Calculated properties

Task: estimate the DFT-r2SCAN result for Zr3PbSnC2 (P2/m).
Answer: volume 18.1 Å³ per atom

Q: What does r2SCAN+rVV10 give for PdAlTe2 (R-3m)?
A: The volume is 24.3 Å³ per atom.

Q: What does DFT-HSE06 give for Ti3O3N2 (No. 12)?
A: The volume is 11.3 Å³ per atom.

Q: What does r2SCAN+D4 give for Hg(NO3)2 (Ccce)?
A: The volume is 10.9 Å³ per atom.

Task: estimate the DFT-r2SCAN result for AuPdHf (No. 129).
Answer: volume 17.5 Å³ per atom

Task: estimate the DFT-r2SCAN result for barium oxide (No. 194).
Answer: volume 24.9 Å³ per atom

Q: What does r2SCAN+rVV10 give for In2RbCsF6 (No. 7)?
A: The volume is 20.3 Å³ per atom.

Task: estimate the DFT-r2SCAN result for Cs2SiI6 (Fm-3m).
Answer: volume 43.3 Å³ per atom